{"formula": "C1 Sn1", "sg": "P63mc, hexagonal", "case": "input structure in space group P63mc", "xc": "r2SCAN+rVV10", "ΔEf [eV/atom]": 0.7}
{"formula": "O4 P1 Sb1", "sg": "Cmmm, orthorhombic", "xc": "DFT-r2SCAN", "ΔEf [eV/atom]": -1.3}
{"formula": "GeSi3O8", "sg": "C2", "xc": "DFT-PBE", "remark": "doubtful: it includes the strain energy of another functional's geometry", "ΔEf [eV/atom]": -2.5}
{"formula": "BHfN2Cl", "sg": "I-4m2", "xc": "DFT-r2SCAN", "ΔEf [eV/atom]": -1.4}